Crystal & System & Method & Remark & Harmonic frequency [1/cm] \\
\hline
low-cristobalite SiO2(101) (single-silanol coverage: 4.9 nm⁻²) & band of the bend of OH bonded to Hf (one mode per cell) at the reacting site after the step Hf-O-H* + ZnEt2 → Hf-O-ZnEt* + C2H6 (earlier: HfCl4 binds at O-H and loses Cl as HCl, then H2O replaces the grafted group's Cl with OH, releasing HCl (three times)), computational cell 1.6 nm² in area & GGA-PBEsol & such values missed their lab check in r2SCAN+rVV10; another conformer than in r2SCAN+rVV10; the product may have lower forms; less sure, as it couples to atoms that were held & 519 \\